First-principles data

crystal; space group; case; method; volume [A^3/atom]
HfTiZr2O8; P-1; -3% biaxial strain in the (001) plane; r2SCAN meta-GGA; 11.7